Simulation summary

LaIn2O4I in P4/mmm by r2SCAN => frequency of the lowest Γ-point optical mode (negative values denote imaginary frequencies) -64.53 cm^-1